At the r²SCAN+rVV10 level, a 2D sheet of rucklidgeite (PbBi2Te4) in R-3m (2-layer stack) shows an electron affinity of 4.4 eV. According to r2SCAN meta-GGA, a sheet of BAs in P63/mmc (3 layers) has an electron affinity of 4.9 eV. According to PBE+D4, a sheet of Ga2TeSe in P-3m1 (2 layers) has an electron affinity of 4.3 eV. At the GGA-PBEsol level, a slab model of the (110) surface of aluminum antimonide (AlSb) (about 9 Å thick, with arsenic in place of the outermost antimony) shows an electron affinity of 4.3 eV. According to RPBE, the (001) surface of SnGeO4 in P21/c (4.9 Å film) has an electron affinity of 6.0 eV. At the GGA-PBEsol level, a 2D sheet of Zr4N4Cl3Br (remark: doubtful) shows an electron affinity of 4.7 eV. At the HSE06 hybrid DFT level, the (001) surface plane of hafnium titanate (HfTiO4) in P2/c (t_film = 5.1 Å) shows an electron affinity of 2.6 eV. According to PBE0@PBE, the (110) surface plane of Rb2ClBr in P4/mmm (t_film = 5.8 Å) has an electron affinity of 1.0 eV. According to HSE06@PBE, the (100) surface plane of Li3AgCl3Br in I4mm (t_film = 10.3 Å) has an electron affinity of 2.8 eV. At the GGA-PBE level, the (010) surface of CuInSSe in Cc (12.2 Å film) shows an electron affinity of 4.5 eV. According to WC, the (11-20) surface plane of GaAlNP in R3m (t_film = 3.5 Å) has an electron affinity of 3.5 eV. According to HSE06@PBE, a 2D sheet of Mg4I5Br3 in Cm (1 layer thick) has an electron affinity of 2.3 eV. At the GGA-PBE level, the (110) surface plane of zincblende cadmium selenide in F-43m (t_film = 6.6 Å) shows an electron affinity of 4.2 eV. Experiment gives CdSe (P63mc) an electron affinity of 4.95 eV (approximate value). At the revPBE+D3(BJ) level, the (11-20) surface of α-Mg3Bi2 in P-3m1 (4.7 Å film) shows an electron affinity of 3.2 eV. According to GGA-PBEsol, the (010) surface plane of InGa3As4 in Cm (t_film = 6.1 Å) has an electron affinity of 4.5 eV. At the r2SCAN meta-GGA level, the (010) surface plane of In2GaAs2Sb in Cm (t_film = 4.3 Å) shows an electron affinity of 3.6 eV. According to GGA-PBE, the (11-20) surface plane of zinc silicon nitride (ZnSiN2) in R3m (t_film = 6.1 Å) has an electron affinity of 4.2 eV. At the SCAN level, the (110) surface plane of gallium antimonide-I (t_film = 13.0 Å) shows an electron affinity of 4.1 eV. In experiments on the (110) surface of GaSb (F-43m), the electron affinity is 4.06 eV (single crystal, (110) face, photoelectric threshold minus gap). At the HSE06@PBE level, a 2D sheet of SnGeSeTe in Pmc2_1 (3-layer stack) (remark: doubtful) shows an electron affinity of 3.4 eV. At the HSE06 hybrid DFT level, a slab model of the (11-20) surface of sodium bismuth sulfide (NaBiS2) (approximately 8 Å thick, {110} in cubic notation) shows an electron affinity of 2.7 eV. According to HSE06@PBE, a sheet of BaSnF4 in P4/nmm (1 layer) has an electron affinity of 1.2 eV. At the PBE0@PBE level, the (001) surface plane of rocksalt potassium chloride in Fm-3m (t_film = 12.4 Å) shows an electron affinity of 0.6 eV. When KCl (Fm-3m) is measured, the electron affinity is 0.4 eV. At the GGA-PBE level, a neutral Bi-on-Sb antisite in a sheet of SnBiSbTe4 (28-atom cell) shows an electron affinity of 4.3 eV. According to r2SCAN meta-GGA, the (11-20) surface plane of InGaP2 in P3m1 (t_film = 8.0 Å) has an electron affinity of 3.7 eV.